Computed values

Task: estimate the G0W0 from r2SCAN, before the exciton result for InMg2KCl6 (Pmn21).
Answer: theoretical Eg (G0W0, no excitonic correction) 6.23 eV

Task: estimate the G0W0 from r2SCAN, before the exciton result for MgSiF6 (Fm-3m).
Answer: theoretical Eg (G0W0, no excitonic correction) 13.33 eV

Task: estimate the G0W0 from r2SCAN, before the exciton result for H2SiO2 (R-3m).
Answer: theoretical Eg (G0W0, no excitonic correction) 11.01 eV

Q: What does G0W0 from r2SCAN, before the exciton give for CsN3 (C2/m)?
A: The theoretical Eg (G0W0, no excitonic correction) is 7.58 eV.

Task: estimate the G0W0 from r2SCAN, before the exciton result for LiBeBO3 (P21).
Answer: theoretical Eg (G0W0, no excitonic correction) 11.37 eV

Task: estimate the G0W0 from r2SCAN, before the exciton result for K2P4O11 (C2).
Answer: theoretical Eg (G0W0, no excitonic correction) 9.42 eV

Q: What does G0W0 from r2SCAN, before the exciton give for RbMgP (P4/nmm)?
A: The theoretical Eg (G0W0, no excitonic correction) is 2.82 eV.

Q: What does G0W0 from r2SCAN, before the exciton give for LBO (LiB3O5) (Pna21)?
A: The theoretical Eg (G0W0, no excitonic correction) is 10.01 eV.

Q: What does G0W0 from r2SCAN, before the exciton give for BeLi3RbO3 (Cmcm)?
A: The theoretical Eg (G0W0, no excitonic correction) is 7.28 eV.

Task: estimate the G0W0 from r2SCAN, before the exciton result for Li2WO4·H2O (P2/c).
Answer: theoretical Eg (G0W0, no excitonic correction) 6.21 eV

Task: estimate the G0W0 from r2SCAN, before the exciton result for BaNaTeF (P4/nmm).
Answer: theoretical Eg (G0W0, no excitonic correction) 4.48 eV

Q: What does G0W0 from r2SCAN, before the exciton give for rhombohedral AlLiK2F6?
A: The theoretical Eg (G0W0, no excitonic correction) is 12.74 eV.